Calculated properties

| crystal | symmetry | theory | result |
|---|---|---|---|
| Al | P-62m | DFT-r2SCAN | nearest-neighbour spacing d(Al–Al) 2.72 Å |
| C10H6Cd2Cl4CuN4O4 | C2/c | r2SCAN+rVV10 shifted to the HSE06 gap | direct optical absorption onset E_onset at 1 μm⁻¹ 3.54 eV; theoretical absorption threshold measured from the band-gap energy 0.26 eV; direct optical absorption onset E_onset at 10 μm⁻¹ 4.91 eV; direct optical absorption coefficient α at λ = 589 nm 0.00 per μm; maximum theoretical PV efficiency for a 0.5-micrometer-thick absorber (direct absorption only) 0.9 % |